compound, space group, system, method, remark, result
CrP2O7, "P2_1, monoclinic", -, Boltzmann equation in r²SCAN+U, without scattering by spins, ratio of maximum to minimum directional lattice thermal conductivity at 300 K from the Boltzmann transport equation with r2SCAN+U 1.96; r2SCAN+U BTE phonon thermal conductivity κph in the direction of poorest heat conduction at 300 K 3.06 W/(m·K); r2SCAN+U direction-averaged lattice thermal conductivity κL at 300 K 4.10 W/(m·K)
cubic antiperovskite Ca3SbN, -, -, HSE06, -, net spin moment 0.00 μB per atom
BaCu, "P6_3/mmc, hexagonal", -, vdW-DF3-opt2, -, net spin moment 0.00 μB per atom
SrMg6MnO8, "P4/mmm, tetragonal", -, r²SCAN+U, -, maximum on-site magnetic moment 4.03 μ_B; magnetization 0.00 T; min(E_non-FM) − EFM -54 meV per magnetic atom
ilmenite-type MgSnO3, "R-3, rhombohedral", -, DD-r²SCANH with spin-orbit coupling, -, Eg^dir − Eg (DD-r2SCANH) 0.20 eV
chalcopyrite-type CuPN2, -, -, "full matrix elements in PBEsol, on HSE06's bands", -, μn computed using full matrix elements 710 cm2/V·s
Ho2Hg, "I4/mmm, tetragonal", -, r²SCAN, -, energy width of the hyperbolic regime 0.00 eV; chroma √(a*² + b*²) 4; lightness index L* 74; a* 2; CIELAB b* -3; lowest of the three principal plasma energies 2.82 eV
Ga2VO4, "Imma, orthorhombic", -, r²SCAN+U, -, computed band gap Eg 0.00 eV
TlAg6F12, "R-3, rhombohedral", -, "r²SCAN, harmonic", -, "r2SCAN wavenumber of the lowest Γ-point optical phonon (negative when imaginary) 37 cm^-1; highest Γ-point phonon frequency without LO-TO splitting (r2SCAN) 456 cm^-1; lowest r2SCAN phonon frequency at zone-boundary points q = G/2 (negative if imaginary) -22 cm^-1; r2SCAN imaginary soft-mode frequency (most negative value, 0 if none) -22 cm^-1; highest r2SCAN phonon frequency 456 cm^-1"
PaVO5, "Pbcm, orthorhombic", -, r²SCAN+U, -, volume 13.5 Å3/atom
(110)-oriented YAlGe surface, "Cmcm, orthorhombic", -, r²SCAN, -, surface energy per unit area 1.21 J/m^2
Mo3Si4, "I4/mmm, tetragonal", -, r²SCAN, -, "electron–phonon coupling constant times mean square phonon energy (r2SCAN, including any spin–orbit correction) 175 meV²; Allen-Dynes logarithmic average frequency ωln (r2SCAN, any SOC correction included) 27.0 meV"
HgBeTe2, "I-42d, tetragonal", "temperature: 600, bands: hse06, carriers: electrons, doping: 19", r²SCAN's bands fitted to HSE06's (with spin-orbit coupling), -, bandgap of the input band structure (HSE06 with SOC) 1.56 eV
TiRh2, "Pnma, orthorhombic", -, r²SCAN, -, minimum eigenvalue of the electron-phonon resistivity tensor ρe-ph at 300 K 62.26 uOhm cm
Ta2NiAs, "P2_1/m, monoclinic", -, r²SCAN, -, volume 15.1 Å3/atom
(0001)-oriented Pb3Mn5V2O16 surface, "P-3m1, trigonal", -, r²SCAN+U, -, surface energy per unit area 0.67 J/m^2